Task: estimate the ωB97M-V//r2SCAN+rVV10 result for AlEt3 adsorbed on bare Si(100), with buckled dimers (p(2×2)) (coverage 0.85 per nm², reacted: split into AlC4H10 (on Si) and C2H5 (on Si), 1 Al-C bond opened) (remark: the same calculation in r2SCAN+rVV10 missed its lab check; counts from the monomer, though the vapour can be largely dimers; other products may be lower).
Answer: reactive adsorption energy from the gas (negative if exothermic) -3.30 eV